Calculations on cubic La2SbSe in Fd-3m with r2SCAN yield a volume of 32 Å³/atom.
With r2SCAN, we obtain for GaIn4AsSb4 in R3m (+1% uniaxial strain along [0001]) a volume of 33 Å³/atom.